## non-crystalline In–Ga–Zn oxide with [In]:[Ga]:[Zn] = 2:1:2, O atom (of a hydroxyl; neighbours Zn at 1.94 Å (which has 4 O), In at 2.06 Å (5 O); H at 0.987 Å; 0.99 Å from the defect) at interstitial H (charge +1; as a hydroxyl; nearest metals Zn at 2.5 Å, In at 2.7 Å, Zn at 2.7 Å, In at 2.8 Å and In at 3.5 Å)
LAK ΔSCF on r²SCAN geometries results
remark: a learned potential made the glass; includes a lasting rearrangement of the glass; without the cell's charged background, about 0.2 eV higher per unit of positive charge
O 1s core-level shift (CLS) from the mean O binding energy in the pristine film: 1.64 eV

## diamond-cubic Ge (Fd-3m), C on Ge's site next to Si on Ge's site, at the measured lattice, charge 0, C3v symmetry, local vibrational mode: the 3rd highest of 4, 2-fold degenerate
r2SCAN results
harmonic frequency: 351 cm^-1
harmonic frequency calculated in the 64-atom host supercell with one k-point: 359 cm^-1
harmonic LVM frequency (defect carbon as ¹³C instead of ¹²C): 351 cm^-1
harmonic wavenumber for ²⁸Si → ³⁰Si isotopic substitution at the Si atom of the defect: 343 cm^-1

## cleavage of Al(CH3)ClI* into Al(CH3)Cl* and I* on Al/Cu-terminated η2-CuAl(001) (setting with b shortest and a longest)
rev-vdW-DF2 results
remark: this method puts whole depositions too far uphill
reaction energy with each species adsorbed separately: 0.05 eV

## individual gold atom adsorbed on the (100) surface of copper under an equibiaxial compressive strain of 3%
r²SCAN+rVV10 results
shortest distance to an Cu atom at the transition state of the lowest-barrier hop: 2.43 Å
height above the topmost atom of the clean surface at the saddle point of the lowest-barrier hop: 2.05 Å
q_Bader(TS), lowest-barrier hop: -0.35 e
adatom spin moment magnitude (Hirshfeld) at the lowest-barrier hopping saddle point: 0.00 Bohr magnetons